| Formula | Symmetry | Theory | Plasma frequency [eV] | r.m.s. Fermi speed [×10⁵ m/s] | Resistivity–mean free path product (ρλ) [×10⁻¹⁶ Ω m²] | Lowest plasma frequency ω_p [eV] | Highest plasma frequency ω_p in any direction [eV] | ρλ along the most favorable axis [×10⁻¹⁶ Ω m²] |
|---|---|---|---|---|---|---|---|---|
| LiSmGe | P-62m | DFT (r2SCAN) | 0.62 | 3.77 | 584 | 0.38 | 0.92 | 295 |